SrRu$_2$As$_2$ (I4/mmm) was studied in rev-vdW-DF2, where its volume per atom equals 19.6 Å³ per atom.

ordered Mg$_{0.5}$Cd$_{0.5}$O (Pna2$_1$) was studied in r²SCAN, where its volume per atom equals 13.8 Å³ per atom.